{"formula": "clean Pt(111) vs. a-Si3N4, σ(NH2) = 4.3 nm⁻², σ(NH) = 4.3 nm⁻²", "case": "initial uptake of tris(acetylacetonato)ruthenium with no inhibitor, precursor pressure of 10 Pa", "xc": "transition-state theory on optB88-vdW//r2SCAN+rVV10 (no better than guessing on published processes)", "remark": "r2SCAN+rVV10 missed its lab check on sticking probabilities; first steps on ideal surfaces, not a film's selectivity; one patch of a glass that a learned potential made; the slab has a lower form; this approach missed its lab check on selectivity; uptake on Pt(111) may be too high", "log10 of the relative uptake rate on Pt(111) versus Si3N4 at 150 °C": 10.5, "log10 of the relative uptake rate on Pt(111) versus Si3N4 at 250 °C": 10.0}